[DFT (r2SCAN)] Si: silicon with 2 P added and 3 Si removed, in charge state +1, structure ddafbe: energy relative to the starting structure = -0.78 eV